Calculated properties

Formula  Case  Functional  Remark  Initial-state O 1s binding-energy shift (relative to its element's mean in the defect-free film) [eV]  Initial-state O 1s binding-energy shift (relative to the same atom without the defect) [eV]
amorphous InGaO_x (In/Ga = 2/1)  O atom (bonded to 1 In and 2 Ga; 3.24 Å from the defect) at an O vacancy (charge +2; the missing O was bonded to 3 In; nearest metals In at 2.3 Å, In at 2.6 Å, Ga at 2.9 Å, In at 3.3 Å and Ga at 3.4 Å)  r2SCAN  not checked against measurements; a learned potential made the glass; without the cell's charged background, about 0.2 eV higher per unit of positive charge; with the core hole its sign may differ  0.45  0.06
amorphous InGaO_x (In/Ga = 1/2)  O atom (bonded to 2 In and 1 Ga; 3.93 Å from the defect) at interstitial H (charge +1; as a hydroxyl; nearest metals Ga at 2.3 Å, In at 2.7 Å, Ga at 3.1 Å, In at 3.3 Å and Ga at 3.3 Å)  r2SCAN  not checked against measurements; a learned potential made the glass; without the cell's charged background, about 0.2 eV higher per unit of positive charge; with the core hole its sign may differ  0.15  0.44
amorphous InZnO_x (In/Zn = 1/2)  O atom (bonded to 2 In and 2 Zn; 2.15 Å from the defect) at an O vacancy (charge +2; the missing O was bonded to 1 In and 3 Zn; nearest metals Zn at 2.0 Å, Zn at 2.1 Å, Zn at 2.5 Å, In at 2.8 Å and In at 2.9 Å)  r2SCAN  not checked against measurements; a learned potential made the glass; includes a lasting rearrangement of the glass; without the cell's charged background, about 0.2 eV higher per unit of positive charge; with the core hole its sign may differ  0.78  0.51
amorphous In-Zn oxide (In:Zn = 1:1)  O atom (bonded to 3 In and 1 Zn; 2.05 Å from the defect) at interstitial H (charge +1; as a hydroxyl; nearest metals In at 2.6 Å, In at 2.7 Å, In at 2.7 Å, In at 2.8 Å and In at 2.9 Å)  r2SCAN  not checked against measurements; a learned potential made the glass; without the cell's charged background, about 0.2 eV higher per unit of positive charge; with the core hole its sign may differ  0.46  0.13
amorphous multicomponent oxide with In, Ga and Zn cations in a mole ratio of 1:4:1  O atom (bonded to 1 In and 2 Ga; 2.55 Å from the defect) at an O vacancy holding one H (charge -1; as H on metal; the missing O was bonded to 3 Ga; nearest metals Ga at 1.7 Å, Ga at 1.7 Å, Ga at 1.7 Å, Ga at 3.5 Å and Ga at 3.7 Å)  r2SCAN  not checked against measurements; a learned potential made the glass; metals trap two of the electrons, and in HSE06 such forms are almost never as stable as charge +1; without the cell's charged background, about 0.2 eV higher per unit of positive charge; with the core hole its sign may differ  -0.01  0.29
amorphous GaZnO_x (Ga/Zn = 1/1)  O atom (bonded to 1 Ga and 2 Zn; 3.32 Å from the defect) at an O vacancy (charge +2; the missing O was bonded to 1 Ga and 3 Zn; nearest metals Ga at 2.1 Å, Zn at 2.2 Å, Zn at 2.3 Å, Zn at 2.4 Å and Zn at 3.7 Å)  r2SCAN  not checked against measurements; a learned potential made the glass; without the cell's charged background, about 0.2 eV higher per unit of positive charge; with the core hole its sign may differ  -0.36  0.34
amorphous multicomponent oxide with In, Ga and Zn cations in a mole ratio of 1:3:6  O atom (bonded to 2 Ga and 1 Zn; to 1 Ga and 2 Zn without the defect; 2.37 Å from the defect) at an O vacancy (charge +2; the missing O was bonded to 1 Ga and 3 Zn; nearest metals Zn at 1.7 Å, Ga at 2.3 Å, Ga at 2.6 Å, Zn at 2.8 Å and Zn at 2.8 Å)  r2SCAN  not checked against measurements; a learned potential made the glass; includes a lasting rearrangement of the glass; without the cell's charged background, about 0.2 eV higher per unit of positive charge; with the core hole its sign may differ  -0.46  -0.03
amorphous multicomponent oxide with In, Ga and Zn cations in a mole ratio of 2:3:1  O atom (bonded to 1 In and 2 Ga; 2.88 Å from the defect) at an O vacancy holding two H (charge 0; as two H on metals; the missing O was bonded to 1 In and 2 Ga; nearest metals Ga at 2.0 Å, In at 2.1 Å, Ga at 2.5 Å, In at 3.0 Å and Ga at 3.4 Å)  r2SCAN  not checked against measurements; a learned potential made the glass; with the core hole its sign may differ  0.13  0.03
amorphous In-Ga-Zn oxide (In:Ga:Zn = 10:1:1)  O atom (bonded to 4 In; 3.31 Å from the defect) at an O vacancy (charge +2; the missing O was bonded to 2 In and 1 Zn; nearest metals Zn at 1.7 Å, In at 2.5 Å, In at 2.6 Å, In at 3.4 Å and In at 3.5 Å)  r2SCAN  not checked against measurements; a learned potential made the glass; without the cell's charged background, about 0.2 eV higher per unit of positive charge; with the core hole its sign may differ  0.06  0.05
amorphous InZnO_x (In/Zn = 1/5)  O atom (bonded to 1 In and 3 Zn; 3.02 Å from the defect) at an O vacancy holding one H (charge +1; as H on metal; the missing O was bonded to 1 In and 3 Zn; nearest metals Zn at 2.0 Å, Zn at 2.2 Å, In at 2.6 Å, Zn at 2.7 Å and Zn at 3.2 Å)  r2SCAN  not checked against measurements; a learned potential made the glass; without the cell's charged background, about 0.2 eV higher per unit of positive charge; with the core hole its sign may differ  0.70  0.23
amorphous multicomponent oxide with In, Ga and Zn cations in a mole ratio of 4:1:1  O atom (bonded to 1 In, 1 Ga and 1 Zn; 2.66 Å from the defect) at an O vacancy (charge +2; the missing O was bonded to 2 In and 1 Zn; nearest metals In at 2.3 Å, Zn at 2.4 Å, In at 2.6 Å, Zn at 2.9 Å and In at 3.1 Å)  r2SCAN  not checked against measurements; a learned potential made the glass; without the cell's charged background, about 0.2 eV higher per unit of positive charge; with the core hole its sign may differ  0.05  0.12
amorphous In-Zn oxide (In:Zn = 5:1)  O atom (bonded to 4 In; 2.88 Å from the defect) at an O vacancy holding two H (charge 0; as two H on metals; the missing O was bonded to 3 In; nearest metals In at 1.8 Å, In at 2.3 Å, In at 2.4 Å, In at 3.1 Å and In at 3.3 Å)  r2SCAN  not checked against measurements; a learned potential made the glass; with the core hole its sign may differ  0.18  0.02
amorphous InGaO_x (In/Ga = 1/5)  O atom (bonded to 3 Ga; 2.98 Å from the defect) at an O vacancy holding one H (charge -1; as H on metal; the missing O was bonded to 1 In and 2 Ga; nearest metals Ga at 1.6 Å, Ga at 2.0 Å, In at 2.2 Å, Ga at 3.3 Å and Ga at 3.3 Å)  r2SCAN  not checked against measurements; a learned potential made the glass; metals trap two of the electrons, and in HSE06 such forms are almost never as stable as charge +1; without the cell's charged background, about 0.2 eV higher per unit of positive charge; with the core hole its sign may differ  0.02  0.15
amorphous In-Zn oxide (In:Zn = 2:1)  O atom (bonded to 1 In and 3 Zn; 2.62 Å from the defect) at an O vacancy with one H 3.8 Å away (charge -1; as H on metal; the missing O was bonded to 3 In and 1 Zn; the metals nearest to the vacant site are Zn at 1.8 Å, In at 1.8 Å, In at 2.2 Å, Zn at 2.9 Å and In at 3.2 Å)  r2SCAN  not checked against measurements; a learned potential made the glass; it may ionize in a larger cell; metals trap two of the electrons, and in HSE06 such forms are almost never as stable as charge +1; without the cell's charged background, about 0.2 eV higher per unit of positive charge; with the core hole its sign may differ  -0.08  0.38
amorphous InGaZnO4 (cooled at 270 K/ps)  O atom (bonded to 1 In and 3 Zn; 2.68 Å from the defect) at an O vacancy with one H 2.7 Å away (charge -1; as H on metal; the missing O was bonded to 1 In, 1 Ga and 1 Zn; the metals nearest to the vacant site are In at 1.3 Å, Ga at 1.6 Å, Zn at 2.7 Å, In at 3.1 Å and Ga at 3.4 Å)  r2SCAN  not checked against measurements; a learned potential made the glass; metals trap two of the electrons, and in HSE06 such forms are almost never as stable as charge +1; without the cell's charged background, about 0.2 eV higher per unit of positive charge; with the core hole its sign may differ  0.19  -0.06
amorphous multicomponent oxide with In, Ga and Zn cations in a mole ratio of 2:1:3  O atom (of a hydroxyl; neighbours Zn at 2.01 Å (which has 4 O), In at 2.24 Å (4 O); H at 0.977 Å; 0.98 Å from the defect) at interstitial H (charge -1; as a hydroxyl; nearest metals Zn at 2.5 Å, In at 2.7 Å, Zn at 2.7 Å, Zn at 2.8 Å and In at 3.1 Å)  r2SCAN  not checked against measurements; a learned potential made the glass; metals trap two of the electrons, and in HSE06 such forms are almost never as stable as charge +1; includes a lasting rearrangement of the glass; without the cell's charged background, about 0.2 eV higher per unit of positive charge; with the core hole its sign may differ  0.22  0.26